(111)-oriented cubic NiCu₃ surface [Pm3̄m, cubic], t_film = 4.1 Å
functional: AM05
electron work function: 4.89 eV